{"compound": "W2Mo3AlN6", "space_group": "P3m1", "system": "neutral W vacancy (V_W) (site 2 of 2), 48-atom supercell, referenced to the pure elements", "method": "r2SCAN+SOC", "E_form [eV]": 1.3}
{"compound": "Hf6BGe2", "space_group": "P31m", "system": "neutral Hf vacancy (V_Hf) (11-fold site), 27-atom supercell, referenced to the pure elements", "method": "r2SCAN+SOC", "remark": "doubtful: it includes the strain energy of another functional's geometry", "E_form [eV]": 3.7}
{"compound": "PdTeSe", "space_group": "P21/m", "system": "neutral Se vacancy (V_Se), 48-atom supercell, referenced to the pure elements", "method": "optB88-vdW", "remark": "doubtful: it includes the strain energy of another functional's geometry", "E_form [eV]": 1.0}
{"compound": "K2ZrTaO6", "space_group": "Fm-3m", "system": "neutral Zr vacancy (V_Zr), 40-atom supercell, referenced to the pure elements", "method": "DFT-PBEsol", "E_form [eV]": 17.8}
{"compound": "W3VS7Te", "space_group": "P3m1", "system": "neutral Te-on-S antisite (site 2 of 7), 36-atom cell, from the pure elements", "method": "r2SCAN+D3(BJ)-ATM", "E_form [eV]": 1.5}
{"compound": "Ca2Ir2InSn3", "space_group": "Cm", "system": "neutral antisite Sn on the Ca sublattice (Sn_Ca) (next to 2 In, 3 Ir and 8 Sn), 32-atom supercell, referenced to the pure elements", "method": "DFT-PBEsol", "E_form [eV]": 1.6}
{"compound": "Zr2Fe3Ni", "space_group": "R-3m", "system": "neutral antisite Fe on the Ni sublattice (Fe_Ni), 24-atom supercell, referenced to the pure elements", "method": "SevenNet-l3i5 (machine-learned potential)", "remark": "not the ground state", "E_form [eV]": -0.1}
{"compound": "ikunolite (Bi4S3)", "space_group": "R-3m", "system": "neutral Bi self-interstitial (Bi_i), 28-atom cell, Bi-rich growth conditions", "method": "PET-MAD-S 1.6 (machine-learned potential)", "remark": "doubtful: it includes the strain energy of another functional's geometry", "E_form [eV]": 2.1}
{"compound": "Mn5FeGe3", "space_group": "P63/mcm", "system": "neutral Fe vacancy (V_Fe), 36-atom supercell, referenced to the pure elements", "method": "DFT-r2SCAN", "E_form [eV]": 0.1}
{"compound": "HfZr3WC5", "space_group": "R3m", "system": "neutral Zr vacancy (V_Zr) (site 1 of 3), 30-atom supercell, referenced to the pure elements", "method": "DFT-r2SCAN", "E_form [eV]": 9.3}
{"compound": "InAu2Sb", "space_group": "P-6m2", "system": "neutral antisite Au on the In sublattice (Au_In), 32-atom supercell, referenced to the pure elements", "method": "DFT-PBEsol", "remark": "doubtful", "E_form [eV]": 0.7}
{"compound": "Sc6ReO12", "space_group": "R-3", "system": "neutral O vacancy (3-fold site), 38-atom cell, from the pure elements", "method": "r2SCAN+D3(BJ)-ATM", "remark": "doubtful: it includes the strain energy of another functional's geometry", "E_form [eV]": 4.3}
{"compound": "Hf3ZrS6Se2", "space_group": "Pm", "system": "neutral S self-interstitial (S_i), 24-atom supercell, referenced to the pure elements", "method": "HSE06+D3(BJ)", "remark": "doubtful: it includes the strain energy of another functional's geometry", "E_form [eV]": 0.8}
{"compound": "RbBeCl3", "space_group": "Cmc21", "system": "neutral H interstitial (H_i), 30-atom supercell, referenced to the pure elements", "method": "DFT-r2SCAN", "E_form [eV]": 2.3}
{"compound": "CdHg3S2Te2", "space_group": "R3m", "system": "neutral Hg-on-Cd antisite, 32-atom cell, from the pure elements", "method": "DFT-PBEsol", "E_form [eV]": 0.5}
{"compound": "Ca2IrO4", "space_group": "Cmmm", "system": "neutral Ca self-interstitial (Ca_i), 28-atom supercell, referenced to the pure elements", "method": "DFT-r2SCAN", "E_form [eV]": -3.9}
{"compound": "BaGa4O7", "space_group": "C2/c", "system": "neutral O vacancy (V_O) (site 2 of 4), 24-atom supercell, referenced to the pure elements", "method": "DFT-HSE06", "E_form [eV]": 4.4}
{"compound": "SnGe2Si3N8", "space_group": "Imm2", "system": "neutral Si vacancy (V_Si) (4-fold site), 28-atom supercell, referenced to the pure elements", "method": "DFT (LDA)", "remark": "doubtful: it includes the strain energy of another functional's geometry", "E_form [eV]": 8.2}
{"compound": "ScAgTe2", "space_group": "P2/m", "system": "neutral Te vacancy (V_Te) (site 2 of 2), 32-atom supercell, referenced to the pure elements", "method": "DFT-r2SCAN", "E_form [eV]": 2.2}
{"compound": "CsKSiH6", "space_group": "F-43m", "system": "neutral H self-interstitial (H_i), 72-atom supercell, referenced to the pure elements", "method": "DFT-HSE06", "remark": "doubtful: it includes the strain energy of another functional's geometry", "E_form [eV]": 1.4}
{"compound": "Hf3GaN", "space_group": "Cmcm", "system": "neutral Ga vacancy (V_Ga), 30-atom supercell, referenced to the pure elements", "method": "DFT-r2SCAN", "E_form [eV]": 3.0}
{"compound": "La3ZnO", "space_group": "Imma", "system": "neutral La vacancy (V_La) (13-fold site), 30-atom supercell, referenced to the pure elements", "method": "DFT-HSE06", "remark": "doubtful: it includes the strain energy of another functional's geometry", "E_form [eV]": 1.2}
{"compound": "Sr2PtNi3Ge4", "space_group": "P-4m2", "system": "neutral Ge vacancy (site 2 of 3), 30-atom cell, from the pure elements", "method": "DFT-PBEsol", "remark": "doubtful", "E_form [eV]": 2.1}
{"compound": "Ta3WCu4Al4", "space_group": "Cm", "system": "neutral Cu-on-Al antisite (next to 2 Al, 4 Cu and 6 Ta), 36-atom cell, from the pure elements", "method": "PET-MAD-S 1.6 (machine-learned potential)", "E_form [eV]": 0.9}
{"compound": "NbMo3S3Se5", "space_group": "Cm", "system": "neutral Mo vacancy (V_Mo) (next to 2 S and 4 Se), 24-atom supercell, referenced to the pure elements", "method": "DFT (LDA)", "remark": "doubtful: it includes the strain energy of another functional's geometry", "E_form [eV]": 5.3}
{"compound": "Ca2Pt3PdGe4", "space_group": "P-4m2", "system": "neutral Ge vacancy (V_Ge) (site 1 of 3), 30-atom supercell, referenced to the pure elements", "method": "AM05", "remark": "doubtful: it includes the strain energy of another functional's geometry", "E_form [eV]": 1.6}
{"compound": "Cd6HgS5Se2", "space_group": "R3m", "system": "neutral Cd vacancy (V_Cd) (site 6 of 6), 42-atom supercell, referenced to the pure elements", "method": "DFT-r2SCAN", "E_form [eV]": 4.5}
{"compound": "ordered Ge1.5Si1.5C", "space_group": "Pmm2", "system": "neutral Si vacancy (V_Si) (site 2 of 3), 32-atom supercell, referenced to the pure elements", "method": "rSCAN", "remark": "doubtful: it includes the strain energy of another functional's geometry", "E_form [eV]": 0.6}
{"compound": "CoNi3Si8", "space_group": "Cmmm", "system": "neutral Si self-interstitial (Si_i), 24-atom supercell, referenced to the pure elements", "method": "DFT-PBEsol", "E_form [eV]": 4.3}
{"compound": "Cs2LiCoC6N6", "space_group": "Fm-3m", "system": "neutral N vacancy (V_N), 32-atom supercell, referenced to the pure elements", "method": "MACE-MPA-0 (machine-learned potential)", "E_form [eV]": 4.0}
{"compound": "Sn2Ge2STe3", "space_group": "Pm", "system": "neutral antisite Ge on the Sn sublattice (Ge_Sn) (2-fold site), 32-atom supercell, referenced to the pure elements", "method": "optB86b-vdW", "remark": "doubtful: it includes the strain energy of another functional's geometry", "E_form [eV]": 0.6}
{"compound": "Ti2Al5", "space_group": "I4/mmm", "system": "neutral Al self-interstitial (Al_i), 35-atom cell, Ti-rich growth conditions", "method": "DFT-PBEsol", "E_form [eV]": 3.0}